Calculated properties

DFT (r2SCAN) run on CdCu2SiTeS3 [Cm, monoclinic] finished: powder d_eff = 27.3 pm/V, largest second-harmonic generation d coefficient for all-parallel polarisations = 61.1 pm/V, Miller coefficient = 0.089 pm/V
r2SCAN+U run on Ti2MnO5 [C2/c, monoclinic] (remark: without LO-TO splitting) finished: highest optical phonon frequency at Γ = 758 cm^-1
DFT (r2SCAN) run on cubic perovskite NbAgO3 finished: heat of formation = -2.05 eV per atom
DFT (r2SCAN) run on Pd8Nb [I4/mmm, tetragonal] finished: energy of the highest-frequency phonon mode = 28 meV
DFT (r2SCAN) run on AlCu2S3 [Imm2, orthorhombic] finished: λ_ep = 0.25, share of the total EPC constant due to the three lowest-frequency phonon branches = 36 %, superconducting critical temperature T_c = 0.00 K, anisotropic superconducting transition temperature = 0.00 K, γ (with electron-phonon mass enhancement) = 10 mJ/(K² mol of formula units), sum of the spin-up and spin-down DOS at the Fermi energy = 0.58 per eV per atom
DFT (r2SCAN) run on kotoite-type Cd3B2O6, T = 600 K finished: κ_L = 1.9 W/mK, isotopically pure lattice thermal conductivity = 2.0 W/mK, lattice thermal conductivity at a grain size of 100 nm = 1.6 W/mK, thermal diffusivity due to phonons = 0.63 mm²/s, ρc_v = 3.07 MJ/(m³ K), heat-capacity-weighted phonon–phonon linewidth in per cent of frequency = 6.7
r2SCAN and r2SCAN+rVV10 run on Na3Sr3GaAs4 [P63mc] finished: static dielectric constant = 14.3
r2SCAN and PBEsol+U run on FeCu2SiSe4 [I-42m, tetragonal] (remark: signs depend on the cell's orientation) finished: piezoelectric coefficient e14 = 0.10 C/m2, piezoelectric coefficient e36 = -0.08 C/m2